DFT results

CaGe2O5 [Pbam] was studied in DFT-r2SCAN, where its K0 equals 167 GPa.